Calculated properties

At the rev-vdW-DF2 level, the reaction Mo((CH3)3CN)2(N(CH3)2)2* → Mo((CH3)3CN)2(N(CH3)2)* + N(CH3)2* on Mo/Si-terminated tetragonal MoSi2(110) (remark: this method puts whole depositions too far uphill) shows a ΔE_rxn (species adsorbed separately) of -1.04 eV. According to rev-vdW-DF2, the surface reaction [CH₃][N]1[Si]2[N]([CH₃])[C]12[CH₃]* → cyclo[C(CH₃)N(CH₃)SiN(CH₃)]* on the (10-11) facet of Ru (remark: this method missed its lab check; a bond is so stretched that an adsorbate may be little more than its pieces; further bonds break past the saddle) has a forward activation barrier from the adsorbed reactant of 0.17 eV. At the harmonic transition-state theory on rev-vdW-DF2 level, the dissociation of adsorbed AlCl₃ into adsorbed AlCl₂ and Cl on the F-covered, Al-terminated Al₃Ta(110) surface (15.1 F nm⁻²) (1.4 nm² of surface per periodic cell) (remark: this method missed its lab check on clean surfaces' barriers; the surface itself rearranges; the layer rearranges into a lower form than its reference; it may split as it lands; counts from the reactant's rearranged layer; the search may have missed a lower arrangement of the layer; may include a further rebuilding of the surface; may be too fast, as any rise to the separated fragments isn't counted) shows a log10 of the forward rate constant in s⁻¹ at 200 °C of 10.6, a log10 of the forward rate constant in s⁻¹ at 300 °C of 11.0 and a log10 of the forward rate constant in s⁻¹ at 400 °C of 11.2. According to HSE, a defect pair of Be substituting for Al and S substituting for N in aluminum nitride (charge +1, spin 1/2, about Cs symmetry, nucleus: N with 4 Al at 1.89 Å, 2.89 Å from the atom with the most spin) has a net p-electron spin within the atom's projector augmented-wave sphere of 0.028 electrons. According to RPBE//rev-vdW-DF2, the reaction Ni(iPr-amd)2* → Ni(CH3CH(CH3)NC(CH2)NCH(CH3)CH3)(iPr-amd)* + H* on Ni/Si-terminated NiSi(111) precovered with 3.9 I per nm² (1.54 nm² cell, iPr-amd: N,N'-diisopropylacetamidinate) (remark: the barrier may be too high, as the path starts above the reactants' lowest state; it binds differently on the clean surface) has a TS energy shift, covered minus clean surface, gas-referenced of 1.11 eV. At the HSE level, HfO₂:(Sr,W) in the polar Pca2₁ phase, on 3.12% and 3.12% of cation sites respectively (at zero stress, single quasirandom Hf₃₀SrWO₆₄ supercell without domain walls, tensor axes: 1 long axis, 3 along P (P = 0 in fluorite)) (remark: not checked against measurements) shows a piezoelectric tensor element e33 of -1.52 C/m², a piezoelectric tensor element e31 of -2.66 C/m², a piezoelectric tensor element e32 of -1.59 C/m², a piezoelectric tensor element e15 of -0.41 C/m² and a piezoelectric tensor element e24 of 0.54 C/m². At the HSE06 ΔSCF on r2SCAN+rVV10 geometries level, an O atom (in C10H14IrO4; bonded to C and Ir, and to Hf of the surface) of the adsorbed product of the step O-H* + Ir(acac)3 → O-Ir(acac)2* + Hacac on hydroxylated monoclinic HfO₂(-111) surface (2.3 terminal OH/nm², 2.3 bridging OH/nm²) (areal coverage of 0.76 per square nanometer) (remark: its lab check passed, but had no case like this; the product may have lower forms) shows a binding energy E_b of the oxygen 1s level with respect to the vacuum level of the surface without adsorbates (calibrated to one measured line) of 537.76 eV and an oxygen 1s core-electron binding energy shift (ΔCEBE) from the same level in the substrate of 2.56 eV. According to optB86b-vdW on r2SCAN geometries, Ir in solid solution in purple plague (Fm-3m, #225) (Δμ_i ≤ 0 and vacancy E_f ≥ 0 as the only bounds on the rich limits, no limits from other compounds) (remark: the same calculation in r2SCAN missed its lab check) has an equilibrium activation energy for diffusion by the Al vacancy mechanism, relative to its most stable site (Au-rich limit) of 3.63 eV and an equilibrium E_a for Al-vacancy-assisted diffusion from the ground-state site, Al-rich of 6.27 eV. At the r²SCAN level, Sbᵢ migration in ditantalum nitride (P-31m, #162) shows a net Bader charge of the Sb atom in the transition state of -0.69 e, a μ(Sb) at the transition state of 0 Bohr magnetons, a defect relaxation volume in the saddle-point configuration of 24.3 Å3, a minimum Sb-Ta distance at the transition state of 2.40 Å and a minimum Sb-N distance at the transition state of 2.81 Å. According to HSE06 on r2SCAN geometries, the Te vacancy at the Cd core of the 30° Shockley partial in CdTe (F-43m) (Burgers vector 1/6⟨112⟩, line along ⟨110⟩, glide plane (111), core structure: glide set, unreconstructed, one defect per 18.5 Å of line) (remark: not checked against measurements) has a most stable charge state at the dislocation core with the Fermi level at mid-gap of 0.00 e, a lowest-formation-energy charge state in the bulk crystal, E_F at midgap of 2 e, a (+2/0) transition level above the bulk valence band maximum for the defect at the dislocation core of 0.60 eV, a (0/-2) transition level above the bulk valence band maximum for the defect at the dislocation core of 1.31 eV and a charge transition level ε(+2/0) in the bulk, relative to the VBM of 1.12 eV. At the r²SCAN level, an O atom (bonded to 2 In and 1 Ga; 2.68 Å from the defect) at interstitial H (charge -1; as a hydroxyl; nearest metals In at 2.4 Å, Ga at 2.5 Å, In at 2.5 Å, In at 2.6 Å and Zn at 2.7 Å) in amorphous In-Ga-Zn oxide (In:Ga:Zn = 4:1:1) (remark: such values missed their lab check; a learned potential made the glass; it may ionize in a larger cell; metals trap two of the electrons, and in HSE06 such forms are almost never as stable as charge +1; includes a lasting rearrangement of the glass) shows an electric quadrupole coupling constant C_Q of the O-17 nucleus of 4.18 MHz and an EFG asymmetry parameter η of 0.26. According to RPBE//rev-vdW-DF2, the reaction Rh(cod)(Cp)* → Rh(cod)* + (Cp)* on Rh(211) precovered with 7.9 NH per nm² (1.78 nm² cell, cod: 1,5-cyclooctadiene) (remark: it binds differently on the clean surface) has a TS energy shift, covered minus clean surface, gas-referenced of 3.78 eV. According to transition-state theory with Eckart tunneling on PBE0-D3(BJ)//ωB97X-D3(BJ), the gas-phase reaction of RhCl(CO)₂ with CH₃C(O)OH to form Rh(CH₃C(O)O)(CO)₂ by proton transfer and HCl elimination (remark: the same calculation in ωB97M-V missed its lab check on rates; overstated, as the saddle lies below the reactants) has a log10 rate constant (cm3 molecule-1 s-1, 100 °C, high-P limit) of -12.8, a log10 rate constant (cm3 molecule-1 s-1, 200 °C, high-P limit) of -13.3, a log10 rate constant (cm3 molecule-1 s-1, 300 °C, high-P limit) of -13.6 and a log10 rate constant (cm3 molecule-1 s-1, 400 °C, high-P limit) of -13.8. At the r2SCAN+rVV10 with HSE06 band edges level, interstitial Si in stibnite Sb2S3 (Pnma) (in the growth that favours it most, with chemical potentials relative to the elements of -1.19 eV for Si) (remark: a lower state may be missing; not checked against measurements) shows a formation energy (charge +4, Fermi level at VBM) of -2.52 eV, a formation energy (charge +3, Fermi level at VBM) of -1.50 eV, a formation energy (charge +2, Fermi level at VBM) of -0.86 eV, a formation energy (charge 0, Fermi level at VBM) of 2.12 eV and a defect formation energy with E_F halfway between the VBM and CBM of 0.96 eV. According to HSE, O vacancy with 2 added H atoms near the amorphous La₂O₃/amorphous SiO₂ interface (within non-crystalline SiO₂, 6.0 Å from interface no. 1) (remark: one site in one model; the passivant doesn't stay bonded at the defect; includes a wider rearrangement of the stack; an unsure charge correction; not checked against measurements) has a binding energy relative to 2 separated H interstitials 3.5 Å deep in amorphous SiO₂ (positive for binding), with the Fermi level at the a-La₂O₃ VBM of -1.56 eV. At the r2SCAN+rVV10 level, the reaction As-Se + H2 → As-H + H-Se of one molecule with one As-Se bond in amorphous As₂Se₃ network (single representative site in the absence of the molecule, bond length 2.45 Å, bond angle 85° at Se, nearest neighbors 3 Se for the attacked As and 2 As for the leaving Se) (remark: a learned potential made the glass) shows a Bader atomic charge Q of the attacked arsenic centre of 0.57 e and an atoms-in-molecules (AIM) net charge of the leaving selenium of -0.35 e.